{"compound": "rhombohedral Pb4CdSTe4 (11-20)", "space_group": "R-3m, no. 166", "system": "8.8 Å thick layer", "method": "vdW-DF2", "electron affinity χ [eV]": 4.07}